With HSE06 hybrid DFT, we obtain for Rb$_{2}$HCl (space group R-3m, No. 166) a calculated band gap of 4.52 eV.
Calculations on KCuPuBr$_{6}$ (space group C2/c, No. 15) with r2SCAN+U+rVV10 yield a site moments (Cu) of -0.19 μB and a site moments (Pu) of 4.27 μB.
With r2SCAN+U+rVV10, we obtain for Tl$_{4}$MnI$_{7}$ (space group P2$_{1}$/m, No. 11) a band centre from the Fermi level (filled shells, I 5p) of -1.95 eV.
With HSE06 hybrid DFT, we obtain for K$_{2}$NbBr$_{6}$ (space group I4/mmm, No. 139) a calculated band gap of 1.24 eV.
Calculations on BaAgSb$_{2}$ (space group P4/nmm, No. 129) with r2SCAN+rVV10 yield an interband ε2 (0.5 eV) of 44, an interband ε2 (0.75 eV) of 20, an interband ε2 (1 eV) of 11, an interband ε2 (1.25 eV) of 4.9, an interband ε2 (1.5 eV) of 3.5 and an interband ε2 (2 eV) of 3.3.
With r2SCAN meta-GGA, we obtain for the 193Ir Mössbauer spectrum of TaIrAu (space group Imm2, No. 44) an isomer shift against Ir metal (Ir) of 0.19 mm/s.
With r2SCAN meta-GGA, we obtain for ScZr2Ru3 (space group P-3m1) a mean interband ε2 from 800 to 2500 nm of 17.
Calculations on Ti$_{8}$NbBi$_{2}$ (space group C2/m, No. 12) with r2SCAN meta-GGA yield a states at the Fermi level of 0.44 per eV per atom.